Simulation summary

## orthorhombic Ag2 Cd1 Ge1 S4 (Pna21), gallium atom occupying a cadmium lattice site (GaCd), substituted fraction x = 1/4
SOGGA results
remark: doubtful: it includes the strain energy of another functional's geometry
ΔE_sub: 0.6 eV

## rhombohedral Fe1 Ir2 Pd1 (R-3m), (11-20) face, 8.1 Å thick layer
r²SCAN results
magnetic moment: 0.8 μB/atom

## tetragonal Cr1 N5 Nb2 Ta2 (I4mm)
r²SCAN results
remark: not the ground state
volume per atom: 10 Å^3/atom

## LaNiCu2 (P-1), (001) surface, 12.0 Å film
r²SCAN+rVV10 results
near-Fermi-level density of states (DOS, window half-width ≈ 0.2 eV): 0.571 states/eV per atom

## hexagonal Pd1 Pt3 (P63/mmc)
GGA-PBEsol results
elastic stiffness c33: 374.8 GPa
elastic stiffness c44: 30.80 GPa
Poisson's ratio νH in the Hill approximation: 0.392
polycrystalline P-wave velocity: 4.250 km/s
polycrystalline transverse sound velocity: 1.794 km/s
elastic Debye temperature θD: 245.1 K

## cubic Ir1 Mg1 Rh1 Ti1 (F-43m), neutral magnesium antisite on the iridium site (MgIr), periodic cell with 32 atoms
GGA-PBEsol results
near-Fermi-level density of states (DOS, window half-width ≈ 0.4 eV): 0.313 states/eV per atom

## MgCdSeTe (R3m)
r²SCAN+D3(BJ)-ATM results
calculated Eg: 1.5 eV

## BaB2GeO6 (R-3), Al substituting for Ge, 1 in 7
r²SCAN+rVV10 results
remark: doubtful: it includes the strain energy of another functional's geometry
ΔE_sub: -1.8 eV

## Ca2LaGa6 (P6/mmm), (10-10) surface, 6.4 Å film
HSE results
near-Fermi-level density of states (DOS, window half-width ≈ 0.2 eV): 0.712 states/eV per atom

## trigonal ordered Sr0.25Ca0.75Cu (P3m1), (11-20) face, 6.2 Å thick layer
GGA-PBEsol results
WF: 3.2 eV

## trigonal ordered W0.5Mo0.5Ru3 (P-3m1), (0001) face, 8.6 Å thick layer
HSEsol results
WF: 4.8 eV

## rhombohedral K1 Sc1 Se2 (R-3m), (11-20) face, 3.9 Å thick layer
DFT-LDA results
remark: doubtful: it includes the strain energy of another functional's geometry
surface formation energy: 0.5 J/m^2